First-principles data

the study of doping limits (r2SCAN+rVV10, against HSE06's band edges) gives CsSn2BrCl4 [I4/mcm, no. 140] a n-type doping limit below the conduction-band bottom of 0.89 eV. the study of doping limits (r2SCAN, against HSE06's band edges) gives Ca3Ga2N4 [C2/c] a n-type doping limit below the conduction-band bottom of 0.73 eV and a p-type doping limit above the valence-band top of 0.31 eV. the study of doping limits (r2SCAN+rVV10, against HSE06's band edges) predicts that CsCuTeS3 [P2_13, no. 198] has a n-type doping limit below the conduction-band bottom of 1.02 eV, a p-type doping limit above the valence-band top of 0.67 eV and a higher doping limit of 1.02 eV. the study of doping limits (r2SCAN, against HSE06's band edges) gives Cs2SiTe3 [C2/m, no. 12] a n-type doping limit below the conduction-band bottom of -0.06 eV.